Computed values

- Ba$_4$Bi$_2$O (P2$_1$/m, #11), $\mathrm{V_{Ba}}^{0}$ (site 3 of 3), 28-atom simulation cell: DFT (PBEsol) (remark: doubtful: the moment doesn't fit the electron count, so bands are partly filled on this k-mesh) net spin moment of the cell 0.637 μB, largest spin moment on one atom 0.116 μB
- (100) SrSiAs$_2$O$_8$ surface (C2/m, #12), 3.9 Å thick film: HSEsol electron affinity 5.51 eV
- Au$_3$Ag$_{12}$Cu (P4/mmm, #123), $\mathrm{Pd_{Au}}$ (site 1 of 2), 1-in-6 replacement: DFT (r2SCAN) substitution energy -0.03 eV
- Ca2Pd2Bi (P4/mbm): PET-MAD-S 1.6 (machine-learned potential) (remark: doubtful: it relaxed to a cell whose proportions differ from the given one's by over 8%; without LO-TO splitting) highest zone-center phonon frequency 211 cm-1
- CdHg3Zn4S8 (P3m1), neutral S vacancy (site 6 of 8), 48-atom cell, from the pure elements: PET-OMat-S (machine-learned potential) formation energy 3.19 eV
- (001) IrGaGe$_2$ surface (Cmcm, #63), 11.7 Å thick film: DFT (r2SCAN) mean distance to the nearest neighbour 2.526 Å, distance between the film's outermost nuclei 10.69 Å, shortest distance between two atoms 2.476 Å
- LaYNi$_7$ (R3m, #160): MACE-MPA-0 (machine-learned potential) formation energy -0.34 eV/atom
- GeO (Pmn2$_1$, #31), 2D sheet, layer count 1: HISS ionization energy 6.81 eV
- LaRuIn$_4$, (001) slab, ≈15-Å-thick layer, indices in the ordered crystal's lattice basis: DFT (r2SCAN) (remark: doubtful: the average over energy may be far from the value at the Fermi level itself, and can even change the other way) density of states within about 0.2 eV of the Fermi level 0.469 states/eV per atom
- (110) MgIr$_2$In surface (Fm$\bar{3}$m, #225), 4.5 Å thick film: HISS work function 3.72 eV
- YSeF (P6$_3$/mmc, #194), $\mathrm{Bi_{Se}}$, 1-in-18 replacement: DFT (r2SCAN) net spin moment of the cell 1 μB, largest spin moment on one atom 0.418 μB
- MgTa$_2$N$_4$ (Cmcm, #63), $\mathrm{H_{i}}^{0}$, 42-atom simulation cell: DFT (r2SCAN) calculated widest gap near the Fermi level 0.566 eV, calculated gap between filled and empty levels 0.000 eV
- (110) ordered YTe$_{0.5}$Se$_{0.5}$ surface (P4mm, #99), 14.5 Å thick film: LDA+SOC surface energy 0.55 J/m2
- (100) La$_2$Ni$_3$Si$_2$ surface (C2/m, #12), 9.5 Å thick film: DFT (r2SCAN) work function 2.34 eV
- BaAg$_7$Zn$_5$ (Cm, #8): hybrid DFT (HSE06) density of states within about 0.4 eV of the Fermi level 0.321 states/eV per atom
- La2CoPtO6 (P21/c), (010) surface, 11.6 Å film: PET-OMat-S (machine-learned potential) surface energy 1.13 J/m2